BEEF-vdW run on CaPbMoO5 (Imm2) finished: median energy of optical excitations = 6.383 eV
LAK run on monoclinic LaLuW3O12 (Cc, No. 9) finished: median energy of optical excitations = 8.646 eV
TPSS run on Al2AsN (Cm) finished: median energy of optical excitations = 4.816 eV, ΔE_mix vs. P63mc AlN and P63mc AlAs = 204.4 meV atom⁻¹
revM06 run on Cu2AlGaBr8 (C2) finished: median energy of optical excitations = 11.41 eV
TASK run on monoclinic CsLiGeF6 (C2, No. 5) finished: median energy of optical excitations = 17.46 eV
N12 run on orthorhombic InGa2Al5N8 (C222, No. 21) finished: median energy of optical excitations = 7.789 eV
r²SCANh run on Ca4GeTe3S2 (P1) finished: median energy of optical excitations = 5.349 eV
HSEsol run on LaYLu2O6 (Pmn21) finished: median energy of optical excitations = 10.32 eV
r2SCAN run on Al4C3 (C2/m) finished: median energy of optical excitations = 6.339 eV
HSE06+D3 run on tetragonal La2Bi2O4IBr3 (I4mm, No. 107) finished: median energy of optical excitations = 7.587 eV, ΔE_mix vs. P4mm LaBiO2I2 and P4mm LaBiO2Br2 = 12.15 meV atom⁻¹
r2SCAN run on monoclinic AgScO2 (C2/m, No. 12) finished: median energy of optical excitations = 5.976 eV
MN15-L run on cubic Sb4SiS8 (F-43m, No. 216) finished: median energy of optical excitations = 4.437 eV
HSE06 run on pyrochlore lutetium titanate finished: median energy of optical excitations = 8.776 eV
MS1 run on tetragonal Mg2TeSO8 (P-4m2, No. 115) finished: median energy of optical excitations = 10.96 eV, ΔE_mix vs. F-43m MgSO4 and F-43m MgTeO4 = 16.11 meV atom⁻¹
r2SCAN run on Sr2BiNbO6 (R3), neutral O vacancy (4-fold site), 30-atom cell finished: median energy of optical excitations = 6.053 eV
r2SCAN run on tetragonal ZnCd4Se4S (I-4, No. 82) finished: median energy of optical excitations = 5.573 eV, ΔE_mix vs. I-4 ZnCd4Se5 and I-4 ZnCd4S5 = 2.460 meV atom⁻¹
HLE17 run on β-MgMoO4 (C2/m) finished: median energy of optical excitations = 7.058 eV
LDA run on Zn3TeSe2 (I212121) finished: median energy of optical excitations = 3.928 eV
HSE06 run on orthorhombic Mg2Pb3Se3Te2 (Imm2, No. 44) finished: median energy of optical excitations = 3.219 eV
r2SCAN run on cubic ordered MgTe0.75Se0.25 (Pm-3m, No. 221) finished: median energy of optical excitations = 5.162 eV, ΔE_mix vs. Fm-3m MgSe and Fm-3m MgTe = 40.73 meV atom⁻¹
PBEsol run on tetragonal copper thiophosphate (I-42m, No. 121), arsenic dopant on a phosphorus site, site fraction 1/4 finished: median energy of optical excitations = 3.312 eV
PBEsol run on rhombohedral In3WO3F3 (R3, No. 146) finished: median energy of optical excitations = 3.909 eV, directional harmonic mean hole mass ⟨1/m_h*⟩⁻¹ = 1.066 m_e
B1WC run on orthorhombic Fe3RuAl12 (Amm2, No. 38) finished: median energy of optical excitations = 3.659 eV
TASK run on triclinic Rb2Al2SeS3 (P1, No. 1) finished: median energy of optical excitations = 9.181 eV